Within r2SCAN+rVV10, single Cl adatom on a freestanding 1T-ZrS₂ monolayer (remark: not checked against measurements) is found to have a zero-charge defect formation energy, Cl₂ gas reservoir of 0.38 eV.
The reaction SiH2Cl2(g) → SiHCl2* + H* (dissociative adsorption) at the two atoms of one dimer (bare Si and bare Si) on clean Si(001)-2×1 with a single C atom at the nearest non-bonded equivalent surface site (lateral cell area of 2.36 nm²) was studied in transition-state theory on r2SCAN+rVV10 (remark: this method missed its lab check on barriers), where its log10 of the rate constant in s⁻¹ from the adsorbed state at 800 °C equals 10.9 and its log10 of the rate constant in s⁻¹ from the adsorbed state at 1000 °C equals 11.0.